crystal & symmetry & case & functional & minimum In/Sn site-exchange energy [eV] \\
\hline
monoclinic In$_{10}$Sn$_3$Te$_{19}$Tl$_2$ & C2, monoclinic & elements: In and Sn & r2SCAN+rVV10 & 0.89 \\